When the etch step (*Si)(*SiF)2SiF + F2(g) → (*Si)(*SiF)SiF2 + *SiF2 (F2 breaking the Si-Si chain bond) on Si(110), with one F on each top Si atom (1.25 nm² cell) is calculated with rev-vdW-DF2//r2SCAN+rVV10 (remark: r2SCAN+rVV10 missed its lab check on barriers; a lower path may exist; for an etchant aimed at that atom, though a free one may go elsewhere), the reaction barrier measured from the adsorbed initial state is 0.08 eV, the TS energy relative to isolated reactants is -0.03 eV and the effective activation energy Ea,eff (greatest rise from any state to any later state) is 0.08 eV.